| formula | space group | theory | result |
|---|---|---|---|
| IrInSr₂O₆ | #14 | DFT-r2SCAN | m_h* (27° from a*) 5.3 m0; b-axis hole mass m_h,b 6.8 m0; hole effective mass along a direction 7° from [101̄] 13 m0 |
| α-Mg2V2O7 | P21/c | DFT-r2SCAN | b-axis hole mass m_h,b 5.2 m0; hole effective mass along [001] 6.3 m0; hole effective mass along a* 9.3 m0 |
| RbDyS₂O₈ | #52 | DFT-r2SCAN | hole effective mass along a 1.9 m0; hole effective mass along [001] 3.0 m0 |
| BiInK₂O | #11 | r2SCAN+rVV10 | b-axis hole mass m_h,b 0.092 m0; hole eff. mass (5° from a) 8.0 m0 |
| SnGaO₂Cl | #11 | r2SCAN+rVV10 | hole effective mass m_h* normal to the (001) plane 1.2 m0; hole effective mass along a 2.2 m0; b-axis hole mass m_h,b 6.5 m0 |
| Mn₅CaBr₁₂ | #12 | r2SCAN+U+rVV10 | hole effective mass along a 1.8 m0; b-axis hole mass m_h,b 1.8 m0 |
| AuFrH₂ | #166 | r2SCAN+rVV10 | hole effective mass in the ab plane 1.1 m0; hole effective mass along [001] 3.6 m0 |
| MgPtCm₂O₆ | #14 | DFT-r2SCAN | hole effective mass along a* 3.0 m0; b-axis hole mass m_h,b 3.5 m0; hole effective mass along [001] 4.6 m0 |
| UMgNa₂S₄ | #10 | DFT-r2SCAN | b-axis hole mass m_h,b 0.62 m0 |
| Mn₅O₈ | #12 | r2SCAN+U | m_h* (18° from a*) 1.9 m0; b-axis hole mass m_h,b 2.0 m0; m_h* (18° from c) 4.3 m0 |
| RuCuO₃F | #2 | DFT-r2SCAN | hole effective mass along a direction 22° from [11̄1] 2.1 m0; hole effective mass along a direction 23° from [101̄] 3.4 m0; hole effective mass along a direction 17° from [110] 6.9 m0 |
| TaYS₄ | #15 | r2SCAN+rVV10 | hole effective mass at 13° from the c* axis 0.56 m0; hole eff. mass (13° from a) 1.1 m0; b-axis hole mass m_h,b 1.5 m0 |